Within hybrid DFT (HSE06), C on Si's site next to interstitial N in diamond cubic Si (space group Fd-3m) (charge 0, spin 1/2, about C1 symmetry, nucleus: Si with 4 Si at 2.32 to 2.41 Å, 2.37 Å from the atom with the most spin) is found to have a ∫(ρ↑ − ρ↓) dV over the atom's Voronoi cell of 0.044 electrons, an integrated s spin density inside the atomic PAW sphere of 0.005 electrons, a Np↑ − Np↓ in the atom's PAW sphere of 0.007 electrons and a d-projected spin magnetization within the atom's PAW sphere of 0.004 electrons.
Within PBEsol on HSE06 geometries, N on O's site next to P on Si's site in α-quartz SiO2 (space group P3221) (charge +1, spin 1/2, about C1 symmetry, nucleus: P with 3 O at 1.53 Å and 1 N at 1.62 Å, part of the defect, 1.62 Å from the atom with the most spin) is found to have a ∫(ρ↑ − ρ↓) dV over the atom's Voronoi cell of 0.007 electrons.
The Cl–H complex (Cl_C–H_i) in 4H-carborundum (space group P6_3mc, #186) (4H polytype, charge -1, spin 1/2, on the hexagonal site of C, about C1 symmetry, nucleus: Si with 4 C at 1.89 to 1.91 Å and 1 Si at 2.64 Å, 2.64 Å from the atom with the most spin) was studied in r2SCAN on HSE06 geometries, where its ∫(ρ↑ − ρ↓) dV over the atom's Voronoi cell equals 0.059 electrons.
Interstitial Pt in β-Si3N4 (space group P63/m) (charge +1, spin 1/2, about Ci symmetry, nucleus: Si with 4 N at 1.71 to 1.77 Å, 2.8 Å from the atom with the most spin, mean of 2 alike) was studied in r2SCAN on HSE06 geometries, where its ∫(ρ↑ − ρ↓) dV over the atom's Voronoi cell equals -0.002 electrons.
Within r2SCAN on HSE06 geometries, Co replacing Hf (CoHf) in baddeleyite-type hafnium(IV) oxide (charge +1, spin 1, about C1 symmetry, nucleus: Co with 6 O at 1.83 to 2.06 Å, part of the defect and with the most spin) (remark: a lower, rearranged state exists; the ground state is unsure) is found to have a ∫(ρ↑ − ρ↓) dV over the atom's Voronoi cell of 1.034 electrons.